Computed values

compound, space group, case, experiment, method, remark, result
WMoSe2Te2, No. 156, -, -, r2SCAN+D3(BJ), -, formation energy -0.41 eV per atom
ordered W0.375Mo0.625N, No. 187, at a pressure of 4 GPa, -, PBEsol, -, calculated band gap 0.00 eV
Ca2ZnO3, No. 71, -, -, rigid-ion Morse (force field), without LO-TO splitting, highest zone-center phonon frequency 556 cm⁻¹
Ga4As3N, P-43m, -, -, PET-OMat-S (machine-learned potential), -, volume 20.2 Å³ per atom
ordered Bi2Se0.5Te2.5, -, ultrathin sheet, -, PBE, -, electron affinity 4.46 eV
SnSSe, -, ultrathin sheet, -, PBEsol, -, mean electron effective mass 0.33 electron masses
γ′-NbCo3, -, (001) plane strained biaxially by -3%, -, PBE, -, density 9.671 g/cm³; mean distance to the nearest neighbour 2.490 Å; shortest distance from Co to its first shell of neighbours 2.490 Å; longest distance from Co to its first shell of neighbours 2.567 Å; strain normal to the (001) plane 2.925 %
RuCoIrSi6, No. 107, -, -, PBE, -, formation energy -0.40 eV per atom
AgCu2Bi, F-43m, -, -, RPBE, -, density of states within about 0.2 eV of the Fermi level 0.354 states/eV per atom; mean Fermi velocity 7.508 10⁵ m/s
InMnBr3, No. 160, -, -, PBEsol, not the ground state, shear modulus (Hill average) 12.13 GPa; Young's modulus (Hill average) 31.79 GPa; elastic constant C11 46.67 GPa; elastic constant C12 21.16 GPa; elastic constant C13 19.18 GPa; elastic constant C33 40.59 GPa
GaBPAs, No. 156, -, -, PET-MAD-S 1.6 (machine-learned potential), -, bulk modulus 98 GPa
layered hexagonal scandium nitride, -, -, ScN (Fm-3m): density = 4.2 g/cm³, PBE, -, density 3.618 g/cm³; mean distance to the nearest neighbour 2.151 Å; lattice constant a 3.726 Å; lattice constant c 4.502 Å; mean distance from the Sc site to its 4 nearest neighbours 2.176 Å
Hf3GeO8, No. 115, -, -, MACE-MPA-0 (machine-learned potential), -, formation energy -3.08 eV per atom
WN (tungsten mononitride), No. 186, at a pressure of 8 GPa, -, SevenNet-0 (machine-learned potential), -, enthalpy relative to the WC type structure 60.32 meV/atom
PtPdSi4, No. 166, applied [1-100]–[0001] shear of +3%, -, PET-MAD-S 1.6 (machine-learned potential), -, energy relative to the unstrained cell 0.679 meV/atom; shear stress 0.520 GPa
ordered Si0.5Ge0.5, No. 160, (0001) plane strained biaxially by +0.8%, -, PBEsol, -, lattice constant a 7.919 Å; lattice constant c 9.598 Å; density 3.851 g/cm³; mean distance to the nearest neighbour 2.395 Å; shortest distance from Ge to its first shell of neighbours 2.408 Å; longest distance from Ge to its first shell of neighbours 2.455 Å